r2SCAN+rVV10 and r2SCAN run on CdI2-type PtO2 finished: electron Frohlich coupling = 0.350, electron polaron binding = 28 meV, electron polaron mass = 0.99 m_e, hole Frohlich coupling = 0.598, hole polaron binding = 47 meV, hole polaron mass = 2.7 m_e
r2SCAN run on GdCuO2 (P63/mmc), at 600 K finished: frequency below which heat is carried in 100 nm grains (50%) = 59 cm-1, frequency below which heat is carried in 100 nm grains (90%) = 153 cm-1
r2SCAN run on tychite (Na6Mg2(CO3)4(SO4)) finished: rms displacement along one axis at 298 K (Na) = 0.124 Å, rms displacement along one axis at 298 K (Mg) = 0.084 Å, rms displacement along one axis at 298 K (C) = 0.080 Å, rms displacement along one axis at 298 K (S) = 0.095 Å, rms displacement along one axis at 298 K (O) = 0.106 Å
r2SCAN + spin-orbit coupling run on Pb3Ti2O7 (I4/mmm) finished: undoped Seebeck coefficient (900 K) = 114 μV/K
r2SCAN run on CaRhIn (Pnma) finished: vibrational free energy (50 K) = 23 meV/atom, vibrational free energy (100 K) = 18 meV/atom, vibrational free energy (200 K) = -6 meV/atom, vibrational free energy (298 K) = -41 meV/atom, vibrational free energy (600 K) = -193 meV/atom, vibrational free energy (1000 K) = -455 meV/atom
r2SCAN run on MgInAlO4 (P4_122) finished: refractive indices for light polarised (across c) = 1.877, refractive indices for light polarised (along c) = 1.875
r2SCAN run on LaY3O6 (Ia-3), calculated at 600 K finished: median free path (heat carriers) = 39 nm, median speed (heat carriers) = 2.9 km/s, median lifetime (heat carriers) = 11 ps
r2SCAN run on Cu2SiSe2S (Cmc2_1), calculated at 300 K finished: lattice thermal conductivity = 4.2 W/(m K), isotopically pure lattice thermal conductivity = 4.3 W/(m K), lattice thermal conductivity in 100 nm grains = 1.7 W/(m K), lattice thermal diffusivity = 2.2 mm²/s, isochoric heat capacity = 1.93 MJ/(m³ K), heat capacity weighted anharmonic linewidth percent of frequency = 3.2